Computed values

Compound & Case & Method & Remark & Result \\
\hline
amorphous SiO2 with 4.1 OH per nm² & reaction O-[C3H9Si]* + HfCp2Cl2 → O-Hf(C5H5)2Cl* + [C3H9Si]Cl (HfCp2Cl2 = dichlorobis(cyclopentadienyl)hafnium) at a full inhibitor layer of (dimethylamino)trimethylsilane (bound by SiMe3(NMe2) + H* → SiC3H9* + C2H7N; 2.8 per nm²), 1.45 nm² cell & ωB97M-V//r2SCAN+rVV10 & not checked against measurements; one patch of a glass that a learned potential made; the slab has a lower form & reaction energy (from the separated reactants to the adsorbed products) -0.05 eV; reaction energy (from the separated reactants to the separated products) 0.21 eV \\
reaction Hf(HN(CH3)2)(N(CH3)2)(NH)* → Hf(N(CH3)2)(NH)* + HN(CH3)2* on Hf/N-terminated HfN(100) & - & RPBE//rev-vdW-DF2 & this method puts whole depositions too far uphill; the program warned about an electronic state & reaction energy (each species adsorbed separately) 0.16 eV \\
amorphous HfO2 with 6.7 OH per nm² & reaction O-H* + HfCpCl3 → O-Hf(C5H5)Cl2* + HCl (HfCpCl3 = trichloro(cyclopentadienyl)hafnium) at a full inhibitor layer of (dimethylamino)trimethylsilane (bound by SiMe3(NMe2) + H* → SiC3H9* + C2H7N; 2.5 per nm²), 1.19 nm² cell & r2SCAN+rVV10 & not checked against measurements; one patch of a glass that a learned potential made & reaction energy (from the separated reactants to the separated products) 0.13 eV \\
otherwise H-saturated Si(110) & reaction I* + H* → HI(g) (recombinative desorption) at two bonded surface atoms (Ge-I and Ge-H), 1.25 nm² surface cell & HSE06-D3(BJ)//r2SCAN+rVV10 with a ωB97M-V cluster correction & not checked against measurements & reaction energy (to the separated products) 2.57 eV; reaction energy (to the adsorbed products, before desorption) 2.06 eV; desorption energy of the gaseous product 0.51 eV \\
clean Co(0001) surface & reaction [C6H5N]H* + MoO2Cl2 → [C6H5N]MoOCl2(OH)* at a full inhibitor layer of aniline (bound by aniline → C6H6N* + ½ H2; 2.0 per nm²), less one molecule per cell,, 1.47 nm² supercell & rev-vdW-DF2//r2SCAN+rVV10 & not checked against measurements; other bonds change too & reaction energy (from the separated reactants to the adsorbed products) -2.93 eV \\
the reaction CH3O* → HCHO* + H* on Si-terminated hexagonal MoSi2(10-11) & - & rev-vdW-DF2 & not checked against measurements & reaction energy (each species adsorbed separately) 0.17 eV \\
the reaction CHC(C)O* → CCO* + CH* on Cu(111) & - & RPBE//rev-vdW-DF2 & not checked against measurements & reaction energy (each species adsorbed separately) -0.88 eV \\
β-Si3N4(0001) with 6.0 OH and 6.0 NH per nm² & reaction O-H* + Hf(MeCp)2Me(OMe) → O-Hf(MeCp)2Me* + MeOH (Hf(MeCp)2Me(OMe) = methoxo(methyl)bis(methylcyclopentadienyl)hafnium), 1.50 nm² cell & rev-vdW-DF2//r2SCAN+rVV10 & not checked against measurements; the slab has a lower form & reaction energy (from the separated reactants to the adsorbed products) -0.41 eV; reaction energy (from the separated reactants to the separated products) -0.34 eV; reaction energy (from the separated reactants to the separated products, with the surface annealed) -0.45 eV; desorption energy of the gaseous product 0.08 eV \\